| formula | space group | system | method | remark | result |
|---|---|---|---|---|---|
| InGa4Sb5 | Imm2, No. 44 | (010) surface, 10.9-Å-thick slab | r2SCAN | - | surface formation energy 0.56 J/m² |
| UNI | P4/nmm, No. 129 | sheet, 1L | rVV10 | - | magnetic moment per atom 0.67 μB/atom |
| Hf2Ni2AlSb | I-42d, No. 122 | (010) surface, 10.5-Å-thick slab | r2SCAN+rVV10 | - | E_vac − E_CBM 4.13 eV |
| Sc5ZrAu4 | P4/mmm, No. 123 | (110) surface, 7.0-Å-thick slab | HISS | - | WF 3.50 eV |
| Sc3GeS2 | Immm, No. 71 | (001) surface, 22.3-Å-thick slab | TASK | - | electronic DOS in a window of about ±0.2 eV centered on the Fermi energy 0.285 states/eV per atom |
| BaScAu | P4/nmm, No. 129 | hafnium-on-scandium substitution (HfSc), substitution level 1/8 | r2SCAN+SOC | - | electronic DOS in a window of about ±0.4 eV centered on the Fermi energy 1.155 states/eV per atom |
| In8PAs7 | Cm, No. 8 | lead-on-indium substitution (PbIn) (site 5 of 8), substitution level 1/16 | r2SCAN | - | calculated E_LUMO − E_HOMO 0.000 eV |
| Sc4SbAs3O12 | R3m | - | MS2 | doubtful: it includes the strain energy of another functional's geometry | enthalpy of mixing ΔH_mix from the R3m end members ScAsO3 and ScSbO3 2.128 meV atom⁻¹ |